DFT results

At the r2SCAN level, a neutral In_{i} center in In3AgAuPtY3 in No. 143 (27-atom simulation cell) shows a largest host-atom relaxation distance of 2.531 angstrom.

At the r2SCAN level, a neutral Xe_{i} center in AuIr3Ca2Ge4 in No. 115 (30-atom simulation cell) shows a largest host-atom relaxation distance of 1.404 angstrom.